surface reaction CF2O_ads → CF2_ads + O_ads on single-crystal Ir(211) / rev-vdW-DF2 / O-C distance in the transition state (breaking bond) 1.99 Å / magnitude of the transition state's imaginary frequency (rigid slab) 388 cm-1 / net Bader charge on the adsorbate in the transition state -0.73 e / zero-point correction to the forward barrier -0.03 eV
the reaction CO2* → CO* + O* on Al/Ni-terminated NiAl(110) precovered with 4.3 CO per nm², 0.94 nm² cell / rev-vdW-DF2 (remark: the saddle is mainly another motion than the bond's breaking) / O-C distance in the transition state (breaking bond) 1.38 Å / magnitude of the transition state's imaginary frequency (rigid slab) 101 cm-1 / net Bader charge on the adsorbate in the transition state -1.12 e / zero-point correction to the forward barrier -0.01 eV
the reaction CF2O* → CF2* + O* on Cu(111) / rev-vdW-DF2 / O-C distance in the transition state (breaking bond) 2.24 Å / magnitude of the transition state's imaginary frequency (rigid slab) 145 cm-1 / net Bader charge on the adsorbate in the transition state -1.01 e / zero-point correction to the forward barrier -0.08 eV
cyclopentadienyl formation on W(110) via cyclo[CH(O)CHCHCHCH]* → C5H5* + O* / rev-vdW-DF2 / O-C distance in the transition state (breaking bond) 1.74 Å / magnitude of the transition state's imaginary frequency (rigid slab) 355 cm-1 / net Bader charge on the adsorbate in the transition state -1.74 e / zero-point correction to the forward barrier -0.06 eV